{"formula": "NbSi2Ti", "sg": "Cmmm, #65", "xc": "PBE", "remark": "doubtful", "mean Fermi velocity [10⁵ m/s]": 4.215}